Q: What does ωB97M-V//ωB97X-D3(BJ) give for the gas-phase dissociative ionization e⁻ + HfEtCl3 → HfEtCl2 + Cl⁺ + 2 e⁻ (remark: not checked against measurements)?
A: The 0 K thermochemical limit for the reaction is 18.44 eV.

Task: estimate the PBE0-D3(BJ) on r2SCAN+rVV10 geometries result for the reaction Si-O + H2O → Si-OH + H-O of one molecule with one Si-O bond in amorphous SiO2 (lowest found in a search over such bonds) (remark: barely checked against measurements; a learned potential made the glass; probably about 0.2 eV too low, to judge by coupled cluster on molecules; the attacked bond doesn't fully break).
Answer: ΔE‡ (relative to the separated gas molecule and glass) 0.47 eV